Crystal & Space group & Method & Remark & Energy of mixing from ZnS and CdS in the P63mc structure [meV/atom] \\
\hline
Zn3Cd5S8 & Cm & r²SCAN & doubtful: it includes the strain energy of another functional's geometry & 17.29 \\
Zn5Cd3S8 & Cm & BLYP & doubtful: it includes the strain energy of another functional's geometry & 18.51 \\